We ran G0W0 with spin-orbit coupling on TaTe₂Cl₆ in P1̄, no. 2 and found that its calculated energy band gap is 1.9 eV.
We ran hybrid DFT (HSE06) on Ca₃N₂ (tricalcium dinitride) in R3̄c, no. 167 and found that its calculated energy band gap is 1.7 eV. Measurements on Ca3N2 (α, anti-bixbyite, Ia-3) find a band gap of 1.55 eV.
We ran DFT (r2SCAN) on Cu2ZrSiS5 in C2 and found that its calculated energy band gap is 0.9 eV.
We ran hybrid DFT (HSE06) on cotunnite-type SnCl2 in Pnma and found that its calculated energy band gap is 3.9 eV. Measurements on it find a band gap of 3.9 eV.
When PbCd₂S₃ in P3̄m1, no. 164 is calculated with r²SCAN+rVV10, the calculated energy band gap is 0.9 eV.
We ran hybrid DFT (HSE06) on BaAl₂HfO₆ in P1̄, no. 2 and found that its calculated energy band gap is 6.5 eV.
When FrSbS3 in P21 is calculated with hybrid DFT (HSE06), the calculated energy band gap is 2.7 eV.
When Zr₂FeNiSb₂ in I4̄2d, no. 122 is calculated with hybrid DFT (HSE06), the calculated energy band gap is 0.9 eV.
When BaPbAlSbO₆ in F4̄3m, no. 216 is calculated with DD-r²SCANH with spin-orbit coupling, the calculated energy band gap is 4.2 eV.
When ZnAl₂Te₂Se₂ in C2, no. 5 is calculated with hybrid DFT (HSE06), the calculated energy band gap is 2.3 eV.
We ran hybrid DFT (HSE06) on K₄CuCl₅ in P2₁/m, no. 11 and found that its calculated energy band gap is 4.4 eV.
We ran HSE06 with spin-orbit coupling on CuZn2GaTe4 in I-42m and found that its calculated energy band gap is 1.4 eV.